- amorphous form of InGaZnO4, O atom (neighbours Ga at 1.98 Å (which has 4 O), In at 2.13 Å (5 O), Zn at 2.16 Å (5 O), In at 2.20 Å (5 O); 2.27 Å from the defect) at an O vacancy (charge +2; the missing O was bonded to 1 In, 2 Ga and 1 Zn; nearest metals Ga at 2.3 Å, In at 2.4 Å, Ga at 2.5 Å, Ga at 2.8 Å and Zn at 2.9 Å): LAK ΔSCF on r2SCAN geometries (remark: not checked against measurements; a learned potential made the glass; without the cell's charged background, about 0.2 eV higher per unit of positive charge) O 1s core-level shift (CLS) from the mean O binding energy in the pristine film 0.37 eV